crystal  symmetry  case  method  remark  result
anti-post-perovskite V3PN  -  -  RPBE  not checked against measurements  ħ²ω_p² (Drude, E ∥ a) 14.2 eV²; squared Drude plasma frequency (ħω_p)² along b 7.78 eV²; squared Drude plasma frequency (ħω_p)² along c 16.9 eV²
Au_2 supported on the 0.25 ML (2×2) phase of hcp-bound O on Ru(0001)  -  lowest-energy geometry found, no chemical reaction with the support  r²SCAN+rVV10  this method missed its lab check; the slab's magnetism may be an artefact  energy per atom to break the cluster up completely into isolated adatoms on the surface 0.07 eV; energy cost of splitting off one atom as an isolated adatom 0.15 eV; ΔE per atom relative to bulk metal 0.53 eV; cluster binding energy per atom with respect to atoms in vacuum (> 0 if bound) 3.29 eV
gas-phase dissociation InMe(SH)⁻ → In(SH) + CH3⁻  -  -  ωB97M-V//ωB97X-D3(BJ)  not checked against measurements  ΔE of dissociation at 0 K 2.71 eV
gaseous Al(OiPr)2⁺  -  singlet, rearranged, cation of: diisopropoxoaluminium  ωB97X-D3(BJ)  -  d_min(Al–O) 1.620 Å
gaseous CH2Cl2⁻  -  doublet, in loosely held pieces, anion of: dichloromethane  ωB97X-D3(BJ)  -  maximum Hirshfeld atomic spin population for H 0.05; minimum stockholder (Hirshfeld) spin population at an individual Cl atom 0.00; maximum Hirshfeld atomic spin population for Cl 0.17
reaction TaBr* + H* → Ta* + HBr* on N-terminated ε-TaN(10-11)  -  -  r²SCAN+rVV10//rev-vdW-DF2  this method puts whole depositions too far uphill  reaction energy at infinite separation of the adsorbed species 3.39 eV
H-terminated 4H-SiC(000-1) with bilayer steps  -  reaction Al(CH3)3(g) + H* → Al(CH3)2* + CH4(g) (exchange with a surface group; the two bonds swap partners) at a surface Si atom at a step's edge, 2.62 nm² slab cell  r²SCAN+rVV10  -  transition-state interatomic distance of the Al–Si bond made in the reaction 2.75 Å; transition-state interatomic distance of the C–H bond made in the reaction 1.54 Å; TS bond length of the Al–C bond that is cleaved 2.14 Å; TS bond length of the Si–H bond that is cleaved 2.01 Å; lower limit of the transition-state imaginary frequency 1263 cm⁻¹
a-Si3N4 slab terminated by NH2 (4.3 nm⁻²) and NH (4.3 nm⁻²)  -  reaction N-H* + SiH4 → N-SiH3* + H2, lateral cell area: 1.16 nm²  ωB97M-V//r²SCAN+rVV10 with a CCSD(T) cluster correction  not checked against measurements; its edge-sharing tetrahedra may be unusually reactive; one patch of a glass that a learned potential made; the slab has a lower form  ΔE_r for forming the adsorbed products from the non-interacting reactants -0.73 eV; ΔE, separated reactants → separated products -0.63 eV; by-product desorption energy 0.10 eV
amorphous multicomponent oxide with In, Ga and Zn cations in a mole ratio of 1:1:4  -  In atom (with a share of the trapped electrons; neighbours O at 2.07, 2.09 and 2.27 Å; nearest metal Zn at 2.45 Å; 4.27 Å from the defect) at interstitial H (charge -1; as a hydroxyl; nearest metals Ga at 2.5 Å, Zn at 2.6 Å, Zn at 2.6 Å, In at 2.6 Å and Zn at 2.7 Å)  DFT-r2SCAN  a learned potential made the glass; it may ionize in a larger cell; metals trap two of the electrons, and in HSE06 such forms are almost never as stable as charge +1  Δn_s in the atomic sphere relative to the same atom without the defect 0.20
amorphous InGaZnO4 of low density (4.75 g/cm³)  -  Zn atom (bonded to 4 O; 2.47 Å from the defect) at an O vacancy holding two H (charge +2; as one H on metal and a hydroxyl; the missing O was bonded to 2 In and 1 Ga; nearest metals Ga at 1.7 Å, In at 2.0 Å, In at 2.3 Å, In at 3.6 Å and Zn at 4.6 Å)  DFT-r2SCAN  not checked against measurements; a learned potential made the glass; without the cell's charged background, about 0.2 eV higher per unit of positive charge; with the core hole its sign may differ  initial-state Zn 1s binding energy relative to the average for zinc in the defect-free film 0.07 eV; Zn 1s BE shift (initial state only, same atom, defective minus pristine) 0.59 eV
bulk diffusion of As in fcc Cu  -  -  RPBE  the same calculation in r2SCAN missed its lab check  E(substitutional As) − E(most stable As state there) 0.00 eV; ΔE(As_Cu–V_Cu) vs. the lowest-energy As configuration there 0.75 eV
amorphous InGaO_x (In/Ga = 1/2)  -  Ga atom (bonded to 5 O at 1.88 to 1.98 Å), quenched sample no. 2, free of defects  r²SCAN with semicore states  such values missed their lab check; a learned potential made the glass  NQCC C_Q for Ga-71 -20.3 MHz
neutral Rh atom interacting with a second neutral Rh atom in vacuum  -  pair potential normalized to the Coulomb repulsion of the bare nuclei, lowest electronic state obtained  scalar-relativistic r²SCAN  not checked against measurements  Coulomb screening factor for atoms 0.35 Å apart 0.0973; Coulomb screening factor for atoms 0.4 Å apart 0.0762; Coulomb screening factor for atoms 0.45 Å apart 0.0609; Coulomb screening factor for atoms 0.5 Å apart 0.0497; Coulomb screening factor for atoms 0.6 Å apart 0.0340; Coulomb screening factor for atoms 0.7 Å apart 0.0230
diamond cubic Si  Fd-3m  Ta on Si's site, neutral, 1 unpaired electron  r²SCAN + T-matrix and Boltzmann transport  this method missed its lab check; leaves out scattering by the defect's spin or reorientation; rough, as its electronic state depends on the k-points; sensitive to a small gap between the defect's levels  defect concentration giving Δκ_L/κ_L,0 = −10% at 300 K 1.1e+18 cm^-3; defect concentration giving Δκ_L/κ_L,0 = −50% at 300 K 2.8e+19 cm^-3
amorphous-phase Ti38B25N37  -  spin-unpolarized  DFT-r2SCAN  a learned potential made the glass  mean B Bader charge 0.27 e; mean N Bader charge -1.88 e; mean Ti Bader charge 1.70 e
bare (0001) face of cobalt  -  reaction H2 → H* + H*, lateral cell area 0.84 nm², under 10 Pa of gas  transition-state theory on r²SCAN+rVV10  this method missed its lab check on barriers  log k_b (base 10, backward reaction, s⁻¹) at 250 °C 5.4; log10 of the reaction probability per impingement at T = 250 °C 0.0
adsorbate-free W (110) facet  -  C atom (in C8H8O2Ru; bonded to 2 H and 2 C; one of 2 alike) of reacted tricarbonyl(1,3-cyclohexadiene)ruthenium (split into C8H8O2Ru (on W) and CO (on W)), at a coverage of 0.88/nm²  RPBE ΔSCF on r²SCAN+rVV10 geometries  its lab check passed, but had no case like this; other products may be lower; a charge-transfer final state, so the main line may lie higher  binding energy E_b of the carbon 1s level with respect to the Fermi energy after calibration to one experimental line 284.57 eV
amorphous In-Ga-Zn oxide (In:Ga:Zn = 2:1:3)  -  Ga atom (bonded to 4 O at 1.84 to 1.90 Å), defect-free, quenched sample 2  DFT-r2SCAN  such values missed their lab check; a learned potential made the glass  NQCC C_Q for Ga-71 -8.1 MHz; electric field gradient asymmetry parameter 0.70
subsurface interstitial O under the Al-terminated θ-CuAl2(001) surface  -  1.4 O atoms/nm², most stable site 2.15 to 5 Å deep  rev-vdW-DF2  -  maximum host-atom displacement 0.22 Å; energy cost of distorting the host lattice 0.28 eV
Hf0.5Zr0.5O2 (polar orthorhombic, Pca2_1) co-doped with Gd on 3.12% and Ga on 3.12% of cation sites, with charge-compensating vacancies on 1.56% of the O sublattice  -  relaxed lattice parameters and positions (zero stress), one Hf15Zr15GdGaO63 SQS, no configurational averaging  DFT-r2SCAN  not checked against measurements  Hill bulk modulus, B_H 205 GPa; isotropic aggregate shear modulus, (G_V + G_R)/2 98 GPa
the aqueous cleavage of the Si-Si bond of SiH2(OH)-Si(SiH3)2GeH3 (a cluster model of SiGe) by OH⁻  -  3 further explicit waters, etchant at 1 mol/L, associative path  ωB97M-V/SMD//B3LYP-D4  this method missed its lab check  complexation free energy at 25 °C (reactant complex minus separated reactants) -13.3 kJ mol⁻¹; ΔG of TS1 for Si-O bond formation at 25 °C with respect to the separate reactants 42.1 kJ mol⁻¹; free energy of intermediate 1 (adduct) at 25 °C with respect to the separated reactants -0.2 kJ mol⁻¹; relative Gibbs energy of TS2 (Si-Si cleavage, 25 °C, separated reactants = 0) 0.8 kJ mol⁻¹; relative Gibbs energy ΔG of INT2 (bond cleaved, incoming group bound to the central atom, 25 °C, separated reactants as zero) -45.5 kJ mol⁻¹; Gibbs free energy of TS3 (H transfer) relative to the separated reactants at 25 °C -20.5 kJ mol⁻¹
alpha-quartz silicon dioxide  P3221  cadmium on the silicon site, total spin moment of 4 μB in the +2 charge state and 3 μB in the +1 charge state, with a metastable structure in the +1 charge state  DFT-HSE06  the same atoms are lower as another defect; the spin is unsure; such values missed their lab check  effective vibrational energy ħΩ of the charge +2 state along the +2/+1 configuration coordinate 21 meV; E(q = +1, R_eq of q = +2) − E(q = +1, R_eq of q = +1) 1.08 eV; S_HR in charge state +1, from the geometry of charge state +2 33; effective vibrational energy ħΩ of the charge +1 state along the +2/+1 configuration coordinate 25 meV
SiCl(ads) on CoSi2(110), mixed Co–Si termination  -  simulation cell of 1.21 nm² in the surface plane  rev-vdW-DF2  not checked against measurements  coverage-dependent average formation energy per adsorbate, θ = 0.8 nm⁻², relative to SiH4, HCl and H2 in the gas phase -1.75 eV; coverage-dependent average formation energy per adsorbate, θ = 6.6 nm⁻², relative to SiH4, HCl and H2 in the gas phase -1.74 eV; coverage-dependent average formation energy per adsorbate, θ = 7.4 nm⁻², relative to SiH4, HCl and H2 in the gas phase -1.72 eV; coverage-dependent average formation energy per adsorbate, θ = 9.9 nm⁻², relative to SiH4, HCl and H2 in the gas phase -1.53 eV
the reaction CH3C* + O* → CH2C* + OH* on Mo(110)  -  -  optB88-vdW//rev-vdW-DF2  not checked against measurements  reaction energy at infinite separation of the adsorbed species 1.04 eV
polar Pca2₁ phase of ZrO2 with 6.25 cat.% Ga and compensating vacancies on 1.56% of O sites  -  coherently strained (001) film, +3% biaxial, disorder represented by one Zr30Ga2O63 quasirandom cell, single ferroelectric domain, 1-axis long, 3-axis parallel to the fluorite-referenced polarization  DFT-PBEsol  not checked against measurements; the polar phase is strongly distorted  d33,f along the film normal -6.84 pm/V
isolated system of one neutral scandium atom and one neutral cobalt atom  -  head-on approach along the lowest potential curve found, at the stated c.m. energy  scalar-relativistic MP2  not checked against measurements; far from CCSD(T), as second order isn't enough  distance of closest approach at 1 eV 1.301 Å; distance of closest approach at 3 eV 1.274 Å; distance of closest approach at 10 eV 1.202 Å; distance of closest approach at 30 eV 1.078 Å
MoF6 adsorbed on the (110) facet of tetragonal-phase MoSi2 terminated by molybdenum and silicon  -  -  detailed balance with unit sticking on r²SCAN+rVV10//rev-vdW-DF2  the same calculation in rev-vdW-DF2 missed its lab check on binding energies  log10 of the rate constant for desorption in s⁻¹ at 200 °C -11.3; log10 of the rate constant for desorption in s⁻¹ at 300 °C -6.7; log10 of the rate constant for desorption in s⁻¹ at 400 °C -3.5
Nb-doped InGaZnO4 (R3m, 6.25% of Zn sites, 7.7×10²⁰ cm⁻³)  -  crystal with separate Ga and Zn layers, neutral dopants in a periodic supercell, undoped r2SCAN lattice parameters, without SOC  DFT-r2SCAN  the same calculation in HSE06 missed its lab check; the band is ill-defined, so it's taken as rigid; dopant states pin the Fermi level, so the carrier count is an estimate  Fermi level relative to the valence band maximum 3.049 eV; doping-induced increase in optical bandgap 1.308 eV
a shorted capacitor of tetragonal (P4mm) PbZr0.5Ti0.5O3 (001) between IrO2-ended SrIrO3(001) electrodes  -  17 cation planes thick, ending in PbO, ordered alloy, cubic perovskite SrIrO3 strained to fit the film, abrupt single-domain model  PBEsol with a finer k-mesh on r²SCAN+rVV10 geometries  the same calculation in HSE06 missed its lab check; sensitive to spin  φ_Bn at the interface where P points from the electrode into the film 1.59 eV; Schottky barrier for electrons Φ_Bn (P toward the contact) 0.50 eV; p-type SBH (polarization away from the interface) 0.82 eV; Φ_p (P pointing toward the interface) 1.91 eV
amorphous InZnO_x (In/Zn = 1/3)  -  In atom (bonded to 5 O at 2.11 to 2.16 Å), quenched sample no. 4, free of defects  HSE06 on r²SCAN geometries  such values missed their lab check, which had only other elements; a learned potential made the glass  ¹¹⁵In nuclear quadrupole coupling constant (C_Q) 229 MHz
organosilicate glass (SiCOH) with one methyl group to three Si (modelled as Si30C10O55H30)  -  reaction Si-CH3 + NH3 → Si-NH2 + CH4 of one molecule with one Si-CH3 bond, at one 1.84 Å bond picked for a low transition state, with the attacked Si bonded to 3 O and 1 C, and the leaving C to 3 H and 1 Si at angles of 107°, 113° and 114° to the bond  rev-vdW-DF2 on r²SCAN+rVV10 geometries  the same calculation in r2SCAN+rVV10 missed its lab check on reaction energies; the glass is a bond-switching model  final-state energy relative to the free reactant molecule and pristine glass (by-product in the gas phase, negative if exoergic) -0.66 eV
C-type yttrium(III) oxide  -  hydrogen at an interstitial site, charge 0, spin 1/2, about C3 symmetry, nucleus: Y with 6 O at 2.25 to 2.33 Å, 4.2 Å from the atom with the most spin, mean of 3 alike  DD-PBE0 on HSE06 geometries  this charge is never the stable one  net unpaired spin inside the atomic Voronoi polyhedron 0.000 electrons